Computed values

Q: What does HSE06 give for In2S5 [Cc]?
A: The computed bandgap is 1.94 eV.

Task: estimate the r2SCAN+rVV10 result for Sn7TeBr12 [R-3].
Answer: formation energy -0.71 eV/atom

Q: What does r²SCAN give for Ga3O3N [#6]?
A: The average Bader volume of Ga is 9.1 Å³, the average Bader volume of O is 14.6 Å³ and the average Bader volume of N is 17.9 Å³.

Task: estimate the r²SCAN result for Sc4O [#221].
Answer: real part of the relative permittivity at 633 nm -1.3 and absorptive part ε_2 of the complex permittivity for 633 nm light 16

Q: What does r²SCAN give for Sc5Ru2 [#15]?
A: The imaginary part of the interband dielectric function at 3 eV is 18 and the imaginary part of the interband dielectric function at 5 eV is 7.4.

Task: estimate the r2SCAN+U+rVV10 result for TlPbVBr6 [#149].
Answer: electron effective mass in the ab plane 8.1 m0 and m_e*[001] 3.0 m0

Q: What does r2SCAN+rVV10 give for Tl3Sr2USe6 [C2/m]?
A: The U-site μ_spin magnitude (incl. SOC) is 1.24 μB.

Task: estimate the r²SCAN result for tetracalcium phosphate [#4].
Answer: average Bader volume of Ca 12.1 Å³, average Bader volume of P 2.8 Å³ and average Bader volume of O 15.9 Å³